CrMnGaC [R3m]
functional: r2SCAN
abs(CQ) for Mn: 6.73 MHz
highest nuclear quadrupole resonance frequency of manganese: 2.02 MHz
electric field gradient Vzz at Ga: -10.8 ×10²¹ V/m²
(Vxx − Vyy)/Vzz at the Ga site: 0.00
abs(CQ) for Ga: 44.8 MHz
highest nuclear quadrupole resonance frequency of gallium: 22.4 MHz

WAl3 [#12]
functional: r2SCAN
real part ε1 of the complex permittivity for 633 nm light: 21
imaginary relative permittivity (2nk) at 633 nm: 18